At the r2SCAN+rVV10 level, one CO molecule in organosilicate glass (SiCOH) with CH2 as a quarter of its bridges (modelled as Si32C16O48H32) (at one cell's bottleneck, in a ring of 8 Si, 2 C and 6 O atoms, centred 1.32 Å from the nearest atom of the undisturbed glass, closest contact O to H 2.35 Å) (remark: the glass is a bond-switching model; the top is approximate, as no saddle converged) shows a length of the hop over the barrier of 8.0 Å, a largest net move of an atom of the glass in the hop over the barrier of 0.2 Å, a barrier of that single hop from its shallower side (at coarser settings) of 0.66 eV and a barrier of that single hop from its deeper side (at coarser settings) of 0.79 eV. According to PBEsol on rescaled r2SCAN geometries (VASP), nickel on a scandium site at a coherent twin boundary (CTB) on (111) in scandium trialuminide (Pm-3m, no. 221) (a mirror twin) (remark: not checked against measurements; the reference site may not be converged; a lower structure may be missing) has a segregation energy (on the site nearest the fault plane, negative if bound) of -0.120 eV and a segregation energy (on the lowest site near the fault, negative if bound) of -0.222 eV. According to ωB97M-V//ωB97X-D3(BJ), the dissociative (e,2e) reaction of gas-phase AsFCl2 leading to neutral AsFCl and the Cl⁺ ion (remark: not checked against measurements) has a thermochemical threshold energy at 0 K of 16.29 eV. According to ωB97M-V//r2SCAN+rVV10, the reaction OH* + aniline → NHPh* + H2O on a-TiO2 with an OH site density of 4.1 sites/nm² (1.46 nm² cell) (remark: not checked against measurements; one patch of a glass that a learned potential made) has a reaction energy (from the separated reactants to the adsorbed products) of -0.79 eV, a reaction energy (from the separated reactants to the separated products) of 0.05 eV and a desorption energy of the gaseous product of 0.84 eV. At the r2SCAN level, an O atom (bonded to 1 In, 1 Ga and 1 Zn at 1.83 to 2.05 Å) in a-In–Ga–Zn–O with cation ratio In:Ga:Zn = 1:3:2 (defect-free, quenched sample 1) (remark: such values missed their lab check; a learned potential made the glass) shows a quadrupole coupling C_Q of ¹⁷O of 5.37 MHz and a field-gradient asymmetry η of 0.67. According to r2SCAN+rVV10, isolated Sb atom on defective free-standing ML 1T-TiS2 (one V_S, upper S sublayer) (where it lands from below) has a Bader charge of Sb of 0.74 e, a Hirshfeld moment of Sb of 0.01 μB, a net spin moment of 2.99 μB, a shortest Sb-S distance of 2.44 Å and a shortest Sb-Ti distance of 2.95 Å. According to LDA, wurtzite AlN with Zn on 25% of the cation sites and W on 8.33% of the cation sites (stress-free, one quasi-random Al32Zn12W4N48 cell) (remark: not checked against measurements) has a lattice constant a of 3.148 Å and a lattice constant c of 5.041 Å. According to ωB97M-V/SMD//B3LYP-D4, the reaction in which aqueous H2O2 retains its O–O bond while splitting the Ta–N bond of a TaO(OH)2-NHTaO(OH)2 cluster mimicking an oxidized tantalum nitride surface (3 further explicit waters, etchant at 1 mol/L, a path on which the metal first binds the new group) (remark: this method missed its lab check; the change with temperature is unreliable; rough, as its top isn't a saddle; the metal has fewer neighbors than in many solids, so may react far more easily than its film; the metal may hold too few waters; ωB97M-V's barriers on metals are below measured ones; forms with a further bridge, which can be much lower, were left out) has a Gibbs energy barrier at 80 °C (largest rise from the reactants or any minimum reached first) of 31.7 kJ/mol and a log10 of the Eyring rate per bond in s⁻¹ (80 °C, 1 mol/L of etchant) of 8.2. According to HSE06 on r2SCAN geometries, an O atom (bonded to 4 In at 2.17 to 2.32 Å) in amorphous ternary oxide containing indium and zinc in a mole ratio of 1 to 1 (defect-free, quenched sample 2) (remark: such values missed their lab check; a learned potential made the glass) has a quadrupole coupling C_Q of ¹⁷O of -0.77 MHz. According to r2SCAN with half a core hole, an O atom (neighbours Ga at 1.90 Å (which has 4 O), Zn at 1.94 Å (4 O), Zn at 1.98 Å (3 O), Zn at 2.05 Å (3 O); 3.17 Å from the defect) at an O vacancy (charge 0; the missing O was bonded to 4 Zn; nearest metals Zn at 1.5 Å, Zn at 1.8 Å, Zn at 1.9 Å, Zn at 3.2 Å and Zn at 3.3 Å) in a-In–Ga–Zn–O with cation ratio In:Ga:Zn = 1:1:4 (1 eV broadening, energy scale calibrated to ZnO's measured peak) (remark: such values missed their lab check; a learned potential made the glass) has an onset of the O K-edge absorption (where the cross-section reaches 0.25 Mb) of 532.42 eV, a centroid of the O K-edge absorption (over 528 to 548 eV) of 539.05 eV, a peak energy of the O K-edge absorption (1st of 4 peaks) of 534.3 eV, a peak energy of the O K-edge absorption (2nd of 4 peaks) of 536.3 eV, a peak energy of the O K-edge absorption (3rd of 4 peaks) of 539.0 eV and a peak energy of the O K-edge absorption (4th of 4 peaks) of 544.5 eV. According to r2SCAN, Mo (Im-3m) (in shear on (112) along [11-1], other stresses relaxed) (remark: past the first instability in r2SCAN) has a true shear stress (at 28% shear strain) of 20.7 GPa, a true shear stress (at 31.5% shear strain) of 21.7 GPa, a true shear stress (at 35% shear strain) of 22.4 GPa, a true shear stress (at 38.5% shear strain) of 22.2 GPa and a true shear stress (at 42% shear strain) of 20.1 GPa. According to HSE06 (partly with r2SCAN force constants) + T-matrix and Boltzmann transport, interstitial silicon (Si_i) in c-boron monophosphide (charge +2, no free-carrier scattering, 1e20 defects/cm³) (remark: the same calculation in r2SCAN missed its lab check on dopants that give free carriers; from a small supercell, whose images affect the defect strongly; the force constants are rough) has a lattice thermal conductivity at 200 K of 349 W/(m K), a lattice thermal conductivity at 400 K of 156 W/(m K) and a lattice thermal conductivity at 600 K of 110 W/(m K). At the PBEsol (partly with r2SCAN force constants) + T-matrix and Boltzmann transport level, the N vacancy in indium mononitride (charge +3, no free-carrier scattering, 1e20 defects/cm³) (remark: the same calculation in r2SCAN missed its lab check on dopants that give free carriers; the defect's scattering is probably a little low; the host's gap nearly or wholly closes in this functional; a lower structure may have been missed; this charge state may not be the stable one) shows a mean phonon-defect scattering rate (0.5 THz) of 0.11 ns⁻¹, a mean phonon-defect scattering rate (1 THz) of 2.0 ns⁻¹, a mean phonon-defect scattering rate (1.5 THz) of 24 ns⁻¹, a mean phonon-defect scattering rate (2 THz) of 120 ns⁻¹, a mean phonon-defect scattering rate (3 THz) of 86 ns⁻¹ and a mean phonon-defect scattering rate (4 THz) of 62 ns⁻¹. According to LAK on r2SCAN geometries, an O atom (bonded to 3 In and 1 Ga at 1.87 to 2.55 Å) in a-In–Ga–Zn–O with cation ratio In:Ga:Zn = 2:2:1 (defect-free, quenched sample 3) (remark: such values missed their lab check; a learned potential made the glass) has a quadrupole coupling C_Q of ¹⁷O of 3.71 MHz. At the r2SCAN+rVV10 level, the reaction [C6H3N3]H* + RuO4 → [C6H3N3]ORuO2(OH)* at a full inhibitor layer of benzotriazole (bound by benzotriazole → C6H4N3* + ½ H2; 5.0 per nm²), less one molecule per cell, on clean TiN (100) facet (1.78 nm² cell) shows a reacting H-O distance at the transition state of 1.59 Å, a reacting C-O distance at the transition state of 1.78 Å and a reacting C-H distance at the transition state of 1.15 Å. According to r2SCAN, a Si dangling bond (backed by three Si, a centre of the Pb family) near the interface of Si4O5N2 layer on Si(001) (0.9 Å into the Si from interface 1, total charge +1, reaction: Si-H → bare Si + H in a nearby bond) (remark: one path at one site in one model; the products have a lower arrangement; the same calculation in HSE06 missed its lab check) has an energy of the final state relative to the neutral passivated site alone and a hole at the valence edge of Si of 1.80 eV. According to ωB97M-V//r2SCAN+rVV10 with a CCSD(T) cluster correction, the etch step (*O)2Si(OH)2 + HF(g) → (*O)2SiF(OH) + H2O(g) (HF replacing OH, with a neighbouring group of the surface as the proton's relay) on α-quartz SiO2(0001) with 9.7 geminal silanols per nm² (1.44 nm² cell) (remark: r2SCAN+rVV10 missed its lab check on barriers; a lower path may exist) has an activation barrier (from the adsorbed state) of 1.45 eV, a transition-state energy (relative to the separated reactants) of 1.00 eV and a reverse barrier (from the adsorbed products) of 1.45 eV. At the LC-ωPBE-D3(BJ)/SMD//B3LYP-D4 level, the aqueous-phase H2O2/HCl oxidation of the Si–Si bond in a SiH(SiH3)2-SiH3 cluster representing silicon (3 further explicit waters, etchant at 1 mol/L, its parts already together, one-step oxidation) (remark: this method missed its lab check) shows a Gibbs energy of the reactant complex relative to the separated reactants (25 °C) of 29.6 kJ/mol, a Gibbs energy of the transition state relative to the separated reactants (2 Si-O bonds form, Si-Si breaks, O-O breaks and H transfer, 25 °C) of 166.5 kJ/mol and a Gibbs energy of the product complex relative to the separated reactants (25 °C) of -448.9 kJ/mol. According to HISS, O-site N complexed with added H near the boundary between amorphous Al2O3 and the (001) face of bixbyite In2O3 (0.1 Å into the bixbyite In2O3 from interface 1) (remark: one site in one model; includes a wider rearrangement of the stack; not checked against measurements) has a passivation reaction energy (negative if exothermic) exchanging atoms with H2 molecules (Fermi level at mid-gap of bixbyite In2O3) of -1.89 eV. According to HSE06 on r2SCAN geometries, an O atom (bonded to 2 In, 1 Ga and 1 Zn; 2.79 Å from the defect) at an O vacancy holding two H (charge +2; as one H on metal and a hydroxyl; the missing O was bonded to 4 In; nearest metals In at 2.1 Å, In at 2.3 Å, In at 2.6 Å, In at 2.6 Å and In at 3.3 Å) in a-In–Ga–Zn–O with cation ratio In:Ga:Zn = 4:2:3 (remark: such values missed their lab check; a learned potential made the glass; the sign means little, as η is near 1) has a quadrupole coupling C_Q of ¹⁷O of -2.59 MHz. According to r2SCAN+rVV10//rev-vdW-DF2, the reaction Ni(iPr-dad)* → Ni* + iPr-dad* on Al/Ni-terminated NiAl(110) (iPr-dad: 1,4-diisopropyl-1,4-diazabutadiene) (remark: this method puts whole depositions too far uphill) has a reaction energy (each species adsorbed separately) of 0.28 eV. According to optB88-vdW//r2SCAN+rVV10, imidazole adsorbed on a-HfO2 with an OH site density of 6.7 sites/nm² (1.19 nm² cell) (remark: not checked against measurements; one patch of a glass that a learned potential made) has a molecular adsorption energy (negative if bound) of -1.53 eV. At the RPBE level, gallia (C2/m, no. 12) (β-gallia-type structure, axes b < c < a, β = 104°, in biaxial tension in (001), equal strains in the plane, free along its normal) (remark: not checked against measurements; in r2SCAN an instability sets in before the peak) shows an ideal biaxial strength (first peak of the true stress) of 19.4 GPa and an engineering biaxial strain at the peak stress of 8.4 %. At the HSE06-D3(BJ)//r2SCAN+rVV10 level, the reaction Y(acac)2* + F* → Y vacancy + YF(acac)2(g) at a top Y atom (originally bonded to 3 O and 3 F) on fluorinated (111) surface of cubic bixbyite Y2O3, 3.1 F atoms/nm² (1.94 nm² cell) (remark: not checked against measurements; a state may be metastable) shows a desorption energy of the etch product of 7.12 eV. According to r2SCAN, interstitial H near the interface of Si3N4 on the polar faces of GaN (1.8 Å into the amorphous Si3N4 from interface 2, the N face, (000-1), of GaN against Si3N4, bonded to 1 N at charge +1, bonded to 1 Si at charge -1, Fermi level at the VBM of GaN, against H2 molecules) (remark: one site in one model; the H stays a proton, with its electrons on the stack's own atoms; not checked against measurements) has a formation energy (charge 0) of 0.30 eV. At the rev-vdW-DF2 with spin-orbit coupling level, monolayer MoSe2 on a polar monolayer of α-In2Se3-type In2S3 (2×2 on √3×√3 cells, rotated by 30°, the polar layer strained to fit, the polar layer's dipole towards MoSe2, which lies on its fourfold side) (remark: not checked against measurements) shows a valence band maximum relative to the vacuum above (at K in the supercell's folded zone) of -5.440 eV, a share of the valence band maximum on layer 1 from the bottom of 0.00 %, a share of the valence band maximum on layer 2 from the bottom of 100 %, a conduction band minimum relative to the vacuum above (at Γ in the supercell's folded zone) of -4.315 eV, a share of the conduction band minimum on layer 1 from the bottom of 91 % and a share of the conduction band minimum on layer 2 from the bottom of 9 %. At the ωB97M-V/SMD//B3LYP-D4 level, the oxidation of the Ge–H bond in the germanium cluster model GeH(GeH3)2-H by HO2⁻ in water (no further explicit waters, etchant at 1 mol/L, one-step oxidation) (remark: this method missed its lab check; with so few waters the separated reactants lie too high, so the etchant seems too reactive) shows a Gibbs energy of the reactant complex relative to the separated reactants (25 °C) of 23.8 kJ/mol and a Gibbs energy of the product complex relative to the separated reactants (25 °C) of -338.5 kJ/mol. According to ωB97M-V//ωB97X-D3(BJ), gaseous Zr(vinyl)3 (name: trivinylzirconium) (remark: not checked against measurements) has an adiabatic ionization energy (the cation is rearranged) of 5.68 eV. According to HSE06, V_O near the a-SiO2/a-InGaZnO4 interface, model 2 (1.3 Å into the amorphous InGaZnO4 from interface 2, total charge +1, reaction: H in the O vacancy → the vacancy + H on a nearby anion) (remark: one path at one site in one model; the products have a lower arrangement; not checked against measurements) has a reverse barrier of 0.50 eV and a reaction energy (final less initial state) of 0.48 eV. According to r2SCAN+rVV10, one Sr atom on free-standing monolayer h-BN with an isolated B vacancy, rim-substituted by 3 O atoms (remark: not checked against measurements) has a barrier to pass through the sheet from where it lands of 3.86 eV. At the rev-vdW-DF2 level, *CH3CCH → *CH3CC + *H on t-MoSi2(112) (tetragonal phase, Si-terminated) (remark: this method missed its lab check) shows an activation barrier from the adsorbed reactant of 0.95 eV and an energy of the transition state relative to the gas-phase reactant of -1.21 eV. At the r2SCAN level, the recoil ejection of Ru from the surface of clean Ru(0001) (kick along the outward normal to the Ru atom, which has 9 Ru-Ru bonds to the surface and is outermost, 0.76 nm² cell at 0 K) shows a mean length of its Ru-Ru bonds to the surface (before the kick) of 2.66 Å, a Bader charge of the kicked Ru (before the kick) of -0.06 e and a mean Bader charge of the Ru bonded to it (before the kick) of -0.02 e.